| crystal | symmetry | theory | result |
|---|---|---|---|
| HoLiO₈W₂ | P2/c, monoclinic | DFT (r2SCAN) | electron m* (∥ b) 3.4 m_e; effective mass of conduction electrons along a direction inclined 9° to the reciprocal lattice vector a* 5.0 m_e; me* at 9° from c 12 m_e |
| CHfTeZr | R3m, rhombohedral | DFT (r2SCAN) | interband ε2 averaged over 800–2500 nm 25 |